Calculated properties

[HSE] Sr2SnTcO6 (P2_1/c, monoclinic): energy of formation = -2.27 eV/atom
[r²SCAN] K2NiF4-type Ba2ZrO4: energy of formation = -3.38 eV/atom
[r²SCAN] Sr2Mo3O5 (I4/mmm, tetragonal): energy of formation = -2.19 eV/atom
[r²SCAN] YMn4Al8 (I4/mmm, tetragonal): energy of formation = -0.37 eV/atom
[r²SCAN] SrBiNbO5 (P4/mmm, tetragonal): energy of formation = -2.46 eV/atom
[r²SCAN] CoSnSi2 (P-3m1, trigonal): energy of formation = -0.03 eV/atom
[r²SCAN] AlSeF7 (P1, triclinic), without spin polarization: energy of formation = -2.67 eV/atom
[r²SCAN] Sr4O2(SO4)S (C222): energy of formation = -2.36 eV/atom
[r²SCAN] Y6RhO12 (R-3, rhombohedral): energy of formation = -3.19 eV/atom
[r²SCAN+U] YCo(BO3)2 (P2/c, monoclinic): energy of formation = -2.60 eV/atom
[r²SCAN] Y5FeNi (Cc, monoclinic): energy of formation = -0.03 eV/atom
[r²SCAN] SnSi5 (P4/nmm): energy of formation = 0.31 eV/atom
[r²SCAN+rVV10] KCrTeSe (F-43m, cubic): energy of formation = -0.89 eV/atom
[r²SCAN+rVV10] AuScO (P-1, triclinic): energy of formation = -2.38 eV/atom
[r²SCAN+rVV10] RuVO5 (P2/c): energy of formation = -1.78 eV/atom
[r²SCANh] Ba2Sm2ZnMn2FeO10 (P-4m2): energy of formation = -2.73 eV/atom
[r²SCAN] Ta51Ge14 (P2), no spin: energy of formation = -0.21 eV/atom
[r²SCAN] Sc2ZrO5 (P-1, triclinic), without spin polarization: energy of formation = -3.76 eV/atom
[r²SCAN] CaNdNi6 (P4/mmm, tetragonal): energy of formation = 0.10 eV/atom
[r²SCAN] Ti2GaSi (P4/mmm): energy of formation = -0.54 eV/atom
[r²SCAN] cobalt(II) carbonate (CoCO3) (R-3c, rhombohedral): energy of formation = -1.38 eV/atom; vs experiment: formation enthalpy -172.39 kcal/mol (298 K)
[r²SCAN] FeCo10B3 (Fm-3m, cubic): energy of formation = -0.08 eV/atom
[r²SCAN] Pd5Si2F2 (P2_1, monoclinic): energy of formation = -1.00 eV/atom
[r²SCAN+rVV10] HfWO5 (P2_1/c, monoclinic): energy of formation = -2.95 eV/atom
[r²SCAN] Ba2GaO3 (P-1, triclinic): energy of formation = -2.48 eV/atom
[r²SCAN+U] RuV2O5 (P-1, triclinic): energy of formation = -2.05 eV/atom
[r²SCAN+U] FeVF7 (Imma, orthorhombic): energy of formation = -2.82 eV/atom
[r²SCAN+rVV10] HoMnPS (Pnma): energy of formation = -1.50 eV/atom
[r²SCAN] diberyllium carbide (Be2C) (Fm-3m, cubic): energy of formation = -0.27 eV/atom; vs experiment: formation enthalpy -117.15 kJ/mol (298.15 K)
[r²SCAN] polonium(IV) oxide (PoO2) (Fm-3m, cubic): energy of formation = -1.02 eV/atom; vs experiment: formation enthalpy -60 kcal/mol (298 K)
[r²SCAN] MgAl2TiO6 (Pna21): energy of formation = -3.23 eV/atom
[r²SCAN] α-cesium tin tribromide: energy of formation = -1.36 eV/atom